Simulation summary

CaInO2Cl in C2/m, #12 was studied in PBEsol (remark: without LO-TO splitting), where its ω_max(Γ) equals 575 cm-1.

Cd substituting for Ca (site 2 of 3) in SrCa6Mg2 in P4/mmm (1 in 24) was studied in optPBE-vdW (remark: doubtful: it includes the strain energy of another functional's geometry), where its energy of substitution equals -0.5 eV.

Within MS2, the (010) surface of Cd2HgSeTe2 in Cm (9.0 Å film) is found to have an E_vac − E_CBM of 4.1 eV.

Li3AgF4 in Pm-3m, #221 was studied in PBEsol, where its G_Hill equals 20.70 GPa, its E_VRH equals 56.40 GPa, its maximum phonon frequency at Γ (simulation cell) equals 435.3 cm-1, its Poisson's ratio ν_H in the Hill approximation equals 0.362, its isotropic aggregate V_P equals 5.051 km s⁻¹ and its isotropic aggregate V_S equals 2.347 km s⁻¹.